Computed values

* an O vacancy with added S near the interface of amorphous Al2O3 on amorphous In3GaZn2O8, 0.4 Å into the amorphous Al2O3 from interface 1: DFT-r2SCAN (remark: one site in one model; shallow levels aren't counted; the passivant doesn't stay bonded at the defect; a more oxidized form may be more stable; its depth differs with its charge) stable charge state at the VBM of amorphous In3GaZn2O8 6 e
* wurtzite AlN (P63mc), Mg on Al's site next to interstitial H, net spin 1 μB at charge +1 and 0 μB at charge 0: HISS (remark: such barriers missed their lab check, and real ones can be far lower) classical barrier for hole capture at charge state 0 (configuration-coordinate diagram) 0.04 eV, hole capture barrier from Marcus theory (initial charge state 0) 0.05 eV
* polar o-ZrO2 co-doped on the cation sublattice with Ba (3.12%) and Ta (6.25%), unstressed, one Zr29Ta2BaO64 SQS, uniform polarization inversion, polar → tetragonal → reversed polar: HSE06 on r2SCAN+rVV10 geometries calculated band-gap energy (at the transition state) 5.2 eV
* Ti3SiC2 (P63/mmc, hexagonal), Cd substituting for Si: optB86b-vdW on r2SCAN geometries (remark: not checked against measurements) heat of solution of cadmium (references: bulk Cd and bulk Si) 1.43 eV